MnH₄P₂O₈ (No. 15) was studied in r2SCAN+U+rVV10, where its enthalpy of formation equals -1.88 eV/atom.
Within HSE06, Zn₂ScYP₂O₂ (No. 160) is found to have an enthalpy of formation of -1.91 eV/atom.
Within r2SCAN+rVV10, InMo3SeS2 (Pm) is found to have an enthalpy of formation of -0.57 eV/atom.
Within r²SCAN, Zn₂CaAsN (No. 63) is found to have an enthalpy of formation of -0.58 eV/atom.